| formula | space group | system | theory | remark | result |
|---|---|---|---|---|---|
| YbB2 | P6/mmm | - | OFR2 | - | electronic density of states near the Fermi level (within about 0.4 eV) 0.345 states/eV per atom |
| IrCo | I41/amd | V_Co^{0} center, calculated in a cell of 36 atoms | r2SCAN meta-GGA | - | electronic density of states near the Fermi level (within about 0.4 eV) 1.128 states/eV per atom; spin polarisation near the Fermi level -23.61 %; highest spin moment of any atom 1.863 Bohr magnetons |
| TiMo5IrAg | Pmm2 | Pt_Ag center, 1/4 substitution | MS0 | - | electronic density of states near the Fermi level (within about 0.4 eV) 0.935 states/eV per atom |
| Sn6GeSi5 | Pm | - | optB88-vdW | - | electronic density of states near the Fermi level (within about 0.4 eV) 0.082 states/eV per atom |
| cubic Laves phase YbAl2 | - | O_i^{0} center, calculated in a cell of 24 atoms | r2SCAN meta-GGA | doubtful: the average over energy may be far from the value at the Fermi level itself, and can even change the other way | electronic density of states near the Fermi level (within about 0.4 eV) 2.977 states/eV per atom |
| BaW4O12 | Im-3m | - | rev-vdW-DF2 | - | electronic density of states near the Fermi level (within about 0.4 eV) 0.165 states/eV per atom |
| LaNi4Zn8 | C2/m | Mg_Zn center (10-fold site), 1/16 substitution | r2SCAN meta-GGA | - | electronic density of states near the Fermi level (within about 0.4 eV) 0.538 states/eV per atom |
| ScZr4N4 | I4/m | In_Sc center, 1/4 substitution | MS-B86bl | - | electronic density of states near the Fermi level (within about 0.4 eV) 0.382 states/eV per atom |
| NiAg2Al5 | R3m | Au_Ag center (next to 6 Ag and 6 Al), 1/8 substitution | WC | - | electronic density of states near the Fermi level (within about 0.4 eV) 0.425 states/eV per atom |
| TaMo3Se7Cl | Cm | far pair | rVV10 | - | electronic density of states near the Fermi level (within about 0.4 eV) 0.386 states/eV per atom; pair interaction energy (negative = attractive) -0.936 eV |
| Pt2PdSi4 | R-3m | - | HSE12s | - | electronic density of states near the Fermi level (within about 0.4 eV) 0.254 states/eV per atom |
| alpha-Sr2VO4 | - | Ca_Sr center, 1/10 substitution | DFT (PBEsol) | - | electronic density of states near the Fermi level (within about 0.4 eV) 0.292 states/eV per atom; spin polarisation near the Fermi level 69.75 %; net μ_spin per cell 4.157 Bohr magnetons; highest spin moment of any atom 0.704 Bohr magnetons |
| Ta5TiIn2 | I4/mmm | - | optB88-vdW | - | electronic density of states near the Fermi level (within about 0.4 eV) 0.765 states/eV per atom |
| CrPt6In | P4/mmm | Cu substituting for Cr, 1 in 4 | DFT (PBEsol) | - | electronic density of states near the Fermi level (within about 0.4 eV) 0.895 states/eV per atom; spin polarisation near the Fermi level 32.05 %; highest spin moment of any atom 2.374 Bohr magnetons |
| Pt2ZnGa2 | P-3m1 | Ag_Pt center, dopant: Ag, 16.7% | DFT (PBEsol) | - | electronic density of states near the Fermi level (within about 0.4 eV) 0.260 states/eV per atom |
| Ti6Ru7Al16 | Fm-3m | V_Al^{0} center (13-fold site), calculated in a cell of 29 atoms | TM | - | electronic density of states near the Fermi level (within about 0.4 eV) 0.609 states/eV per atom |
| HfZrCN | P4mm | - | MS-B86bl | - | electronic density of states near the Fermi level (within about 0.4 eV) 0.231 states/eV per atom |
| Ir2Si | Pnma | Al substituting for Si, 1 in 8 | DFT (PBEsol) | - | electronic density of states near the Fermi level (within about 0.4 eV) 0.464 states/eV per atom |
| Ca3ScNSb2 | Immm | - | DFT (PBEsol) | - | electronic density of states near the Fermi level (within about 0.4 eV) 0.073 states/eV per atom |
| AmOBr | - | Y_Am center in a sheet, dopant: Y, 25% | DFT (PBEsol) | doubtful | electronic density of states near the Fermi level (within about 0.4 eV) 1.291 states/eV per atom; spin polarisation near the Fermi level 100 % |
| NbMoAl6 | C2/m | Ta substituting for Nb, 1 in 4 | DFT (PBEsol) | - | electronic density of states near the Fermi level (within about 0.4 eV) 0.329 states/eV per atom; spin polarisation near the Fermi level 11.47 %; net μ_spin per cell 1.896 Bohr magnetons; highest spin moment of any atom 0.373 Bohr magnetons |
| NbS2 | - | P_S center in a sheet, 1/24 substitution | GAM | - | electronic density of states near the Fermi level (within about 0.4 eV) 0.382 states/eV per atom |
| CaYRh4Ge4 | P4/mmm | - | r²SCAN+D3(BJ)-ATM | - | electronic density of states near the Fermi level (within about 0.4 eV) 0.402 states/eV per atom |
| Cr4AlB6 MAB phase | - | In_Al center, 1/4 substitution | DFT (PBEsol) | - | electronic density of states near the Fermi level (within about 0.4 eV) 0.557 states/eV per atom |